Relaxed structures from a DFT study of the reaction SiH(CH3)3* → Si(CH3)3* + H* on Ir(111) precovered with 3.1 acac per nm²

They can include metastable forms and reference structures, such as a clean host or a free molecule. Learned potentials proposed many of the starting structures, and made any amorphous part.

A slab (C25H35Ir150O10), relaxed in rev-vdW-DF2 with the first 100 atoms held:
220
Lattice="13.643 0 0 -6.8215 11.8152 0 0 0 32.5" pbc="T T F"
Ir 1.364 0.788 6
Ir 4.093 0.788 6
Ir 6.821 0.788 6
Ir 9.55 0.788 6
Ir 12.279 0.788 6
Ir 0 3.151 6
Ir 2.729 3.151 6
Ir 5.457 3.151 6
Ir 8.186 3.151 6
Ir 10.914 3.151 6
Ir -1.364 5.514 6
Ir 1.364 5.514 6
Ir 4.093 5.514 6
Ir 6.822 5.514 6
Ir 9.55 5.514 6
Ir -2.729 7.877 6
Ir 0 7.877 6
Ir 2.729 7.877 6
Ir 5.457 7.877 6
Ir 8.186 7.877 6
Ir -4.093 10.24 6
Ir -1.364 10.24 6
Ir 1.364 10.24 6
Ir 4.093 10.24 6
Ir 6.822 10.24 6
Ir 0 0 8.228
Ir 2.729 0 8.228
Ir 5.457 0 8.228
Ir 8.186 0 8.228
Ir 10.914 0 8.228
Ir -1.364 2.363 8.228
Ir 1.364 2.363 8.228
Ir 4.093 2.363 8.228
Ir 6.822 2.363 8.228
Ir 9.55 2.363 8.228
Ir -2.729 4.726 8.228
Ir 0 4.726 8.228
Ir 2.729 4.726 8.228
Ir 5.457 4.726 8.228
Ir 8.186 4.726 8.228
Ir -4.093 7.089 8.228
Ir -1.364 7.089 8.228
Ir 1.364 7.089 8.228
Ir 4.093 7.089 8.228
Ir 6.821 7.089 8.228
Ir -5.457 9.452 8.228
Ir -2.729 9.452 8.228
Ir 0 9.452 8.228
Ir 2.729 9.452 8.228
Ir 5.457 9.452 8.228
Ir 0 1.575 10.456
Ir 2.729 1.575 10.456
Ir 5.457 1.575 10.456
Ir 8.186 1.575 10.456
Ir 10.914 1.575 10.456
Ir -1.364 3.938 10.456
Ir 1.364 3.938 10.456
Ir 4.093 3.938 10.456
Ir 6.822 3.938 10.456
Ir 9.55 3.938 10.456
Ir -2.729 6.301 10.456
Ir 0 6.301 10.456
Ir 2.729 6.301 10.456
Ir 5.457 6.301 10.456
Ir 8.186 6.301 10.456
Ir -4.093 8.665 10.456
Ir -1.364 8.665 10.456
Ir 1.364 8.665 10.456
Ir 4.093 8.665 10.456
Ir 6.821 8.665 10.456
Ir -5.457 11.027 10.456
Ir -2.729 11.027 10.456
Ir 0 11.027 10.456
Ir 2.729 11.027 10.456
Ir 5.457 11.027 10.456
Ir 1.364 0.788 12.684
Ir 4.093 0.788 12.684
Ir 6.821 0.788 12.684
Ir 9.55 0.788 12.684
Ir 12.279 0.788 12.684
Ir 0 3.151 12.684
Ir 2.729 3.151 12.684
Ir 5.457 3.151 12.684
Ir 8.186 3.151 12.684
Ir 10.914 3.151 12.684
Ir -1.364 5.514 12.684
Ir 1.364 5.514 12.684
Ir 4.093 5.514 12.684
Ir 6.822 5.514 12.684
Ir 9.55 5.514 12.684
Ir -2.729 7.877 12.684
Ir 0 7.877 12.684
Ir 2.729 7.877 12.684
Ir 5.457 7.877 12.684
Ir 8.186 7.877 12.684
Ir -4.093 10.24 12.684
Ir -1.364 10.24 12.684
Ir 1.364 10.24 12.684
Ir 4.093 10.24 12.684
Ir 6.822 10.24 12.684
Ir 5.457 0.001 14.904
Ir 8.173 0.013 14.9
Ir 10.904 0.024 14.89
Ir 13.638 0 14.883
Ir 1.386 2.351 14.939
Ir 4.097 2.37 14.894
Ir 6.845 2.372 14.928
Ir 9.551 2.381 14.906
Ir 12.267 2.371 14.915
Ir -2.705 4.734 14.936
Ir 0.009 4.714 14.938
Ir 2.736 4.738 14.905
Ir 5.491 4.731 14.923
Ir 8.196 4.755 14.938
Ir -4.079 7.085 14.906
Ir -1.351 7.074 14.933
Ir 1.357 7.076 14.908
Ir 4.107 7.093 14.882
Ir 6.834 7.096 14.934
Ir -2.723 9.443 14.929
Ir 5.447 9.449 14.897
Ir 8.181 9.437 14.925
Ir -0.012 9.459 14.912
Ir 2.724 9.45 14.883
Ir -4.077 11.802 14.927
Ir 4.116 3.963 17.03
Ir 2.721 6.332 17.048
Ir 1.346 8.703 17.038
Ir 2.707 11.003 17.048
Ir -0.03 1.525 17.075
Ir 2.731 1.548 17.137
Ir 8.173 1.512 17.078
Ir 5.445 1.607 17.074
Ir -1.347 3.917 17.112
Ir 1.409 3.896 17.098
Ir 6.82 3.953 17.133
Ir 9.559 3.957 17.095
Ir 8.159 6.33 17.126
Ir -1.334 8.646 17.094
Ir 6.771 8.748 17.106
Ir -5.492 11.043 17.06
Ir -2.765 10.964 17.118
Ir 5.411 11.07 17.065
Ir 10.865 1.579 17.238
Ir 0.039 6.246 17.215
Ir -2.705 6.32 17.159
Ir 5.452 6.323 17.156
Ir -4.132 8.632 17.162
Ir 4.041 8.674 17.153
Ir -0.054 11.055 17.22
O 2.752 6.911 18.995
C 5.496 1.272 19.127
O 8.61 1.374 19.056
C 9.539 3.549 19.144
O 1.855 4.065 19.149
O 8.372 6.788 19.103
C -4.257 7.735 19.121
C 3.819 7.782 19.091
O -2.284 10.926 19.085
O 3.08 1.58 19.246
C 9.827 2.019 19.15
O -1.262 3.981 19.189
C -2.928 6.887 19.203
C 5.13 6.902 19.174
O -1.222 8.538 19.17
O 6.566 8.783 19.207
C -1.062 11.56 19.154
O 7.136 3.962 19.251
C 0.26 5.853 19.341
H 6.327 1.798 19.613
H 10.351 4.061 19.672
C 4.211 1.613 19.785
C 8.253 3.879 19.814
C 1.468 5.069 19.795
H -3.171 6.024 19.843
H 4.924 6.008 19.788
C -1.912 7.726 19.834
C 6.103 7.78 19.811
C -0.743 4.88 19.898
H 0.273 6.791 19.909
H 2.583 9.308 19.951
H -5.305 9.397 20.049
H -3.547 9.504 20.139
H 10.775 0.378 20.165
C -4.396 8.81 20.194
C 3.533 8.805 20.186
H 0.076 10.047 20.215
C 10.662 1.464 20.294
H 11.657 1.925 20.318
H 4.317 9.571 20.258
C -0.193 11.104 20.319
H 0.717 11.714 20.361
H 3.183 5.142 21.052
C 2.097 5.277 21.148
C 4.257 2.037 21.226
H -4.429 8.349 21.201
H 3.428 8.301 21.167
H 10.153 1.644 21.262
H 4.787 3.004 21.277
C 8.268 4.105 21.3
C 6.367 7.645 21.282
C -1.735 7.83 21.33
H -0.76 11.226 21.265
C -1.012 4.72 21.377
H 7.135 6.867 21.41
H 8.888 4.99 21.519
H 1.886 6.278 21.542
H 3.246 2.147 21.636
H -2.097 4.721 21.562
H -0.679 7.684 21.602
H -2 8.853 21.633
H -0.642 3.729 21.691
H 7.252 4.268 21.682
H 6.74 8.585 21.707
H 4.843 1.319 21.821
H 8.73 3.245 21.81
H 5.462 7.317 21.811
H 1.729 4.519 21.859
H -2.363 7.121 21.88
H -0.538 5.489 21.991
